DFT results

With MEAM (force field), we obtain for MnFe [Cmmm] (+1.2% biaxial strain in the (010) plane) an E_strain of 1.175 meV per atom and a direction-averaged in-plane stress σ_ip (positive for tension) of 1.230 GPa. With LAK, we obtain for FeIr₆Cu [#123] (-2.4% uniaxial strain along [110]) a D(E) averaged from about 0.2 eV below to about 0.2 eV above E_F of 0.876 states/eV per atom, a spin polarization P close to the Fermi level of -6.08 % and a largest on-site spin moment of 3.322 μB. With r2SCAN meta-GGA, we obtain for MgCdZn₂S₄ [#121] (+0.75% biaxial strain in the (001) plane) a computed VBM–CBM gap of 2.60 eV. Calculations on Ti₂Au₂AlIn [#115] with r²SCAN+rVV10 yield an average volume per atom of 19.5 Å³/atom. Calculations on CuAlF₆ [#147] with WC (remark: doubtful) yield a computed VBM–CBM gap of 0.81 eV. Calculations on Hf₂PtNiGe₂ [#160] with DFT (PBEsol) yield a harmonic average of the effective mass of holes over crystal directions of 0.564 m0, a polycrystalline shear modulus in the Voigt-Reuss-Hill approximation of 74.68 GPa, a Young's modulus E in the Hill approximation of 194.0 GPa, a single-crystal elastic constant C11 of 262.2 GPa and a single-crystal elastic constant C12 of 114.7 GPa. With DFT (PBEsol), we obtain for Ti2VNi3 [R-3m] an average volume per atom of 12.6 Å³/atom. Calculations on GaS [R-3m] (-1.2% uniaxial strain along [11-20]) with HSE06+D3 yield an electron band mass of 0.52 m0.